First-principles data

Calculations on LiFe₆Ge₄(0001) (R3̄m) (slab thickness = 19.1 Å) with DFT (PBEsol) (remark: doubtful) yield a net magnetization of 0.94 Bohr magnetons per atom.